## antifluorite dirubidium telluride (Fm-3m)
r2SCAN results
net spin moment: 0.0 μ_B/atom

## Hf5NiSb3 (P63/mcm)
PBEsol results
net spin moment: 0.0 μ_B/atom

## lanthanum tin telluride La4SnTe3 (I4/mmm)
r²SCAN+rVV10 results
net spin moment: 0.0 μ_B/atom

## ZnO2 (Pa-3)
HSE06 results
net spin moment: 0.0 μ_B/atom

## Pr-Ni-Tl compound Pr2Ni2Tl (Cmmm)
r2SCAN results
remark: 4f moments left out
net spin moment: 0.0 μ_B/atom

## iron copper nitride Fe3CuN (Pm-3m)
r2SCAN results
net spin moment: 1.6 μ_B/atom

## copper nickel oxide Cu2NiO3 (Pmmn)
r2SCAN results
net spin moment: 0.0 μ_B/atom

## yttrium zirconium oxide Y2ZrO5 (P21/c)
r2SCAN results
net spin moment: 0.0 μ_B/atom

## Ba2OTe (P4/nmm)
HSE06 results
net spin moment: 0.0 μ_B/atom

## Ba2NdAlO5 (P21)
r²SCAN+rVV10 results
remark: 4f moments left out
net spin moment: 0.0 μ_B/atom

## fluorite-type PtSn2 (Fm-3m)
LDA results
net spin moment: 0.0 μ_B/atom

## Sr2Cr3As2O2 (I4/mmm)
r2SCAN results
net spin moment: 0.0 μ_B/atom